## Sr2ZrO4 in Pbam
r2SCAN+rVV10 results
calculated smallest direct gap: 4.019 eV

## Pt3Rh in P6_3/mmc
r2SCAN+SOC results
formation energy: 0.1 eV per atom